DFT results

Crystal	Space group	Method	Result
NbVPt4	#47	r²SCAN+rVV10	ΔEf -0.68 eV per atom
stannite Cu2CdSnTe4	-	r²SCAN+rVV10	ΔEf -0.24 eV per atom
ordered Mg0.75Zn0.25O	#31	HSE06 with spin-orbit coupling where it matters, at 300 K	conduction-band DOS effective mass from HSE06 0.35 mₑ
PtRuP8F24	#38	HSE06+D3	average volume per atom 16.7 Å³ per atom
BaSr4O5	C2/m	r²SCAN+rVV10	total magnetic moment per atom 0.00 μ_B/atom
ZrRuTe	F-43m	r²SCAN	high-frequency dielectric constant 15.70; lowest optical phonon frequency at Γ 181 cm⁻¹; highest Γ-point phonon frequency including LO–TO splitting 267 cm⁻¹
ordered Ge0.2Si0.8C	#186	r²SCAN+rVV10	calculated electronic band gap 2.45 eV
Cu17SiP9	#119	r²SCAN	ρ 6.27 g/cc; energy above the convex hull of competing phases 31 meV atom⁻¹; cohesive energy per atom 3.86 eV per atom; Fermi-level density of states 0.31 per eV per atom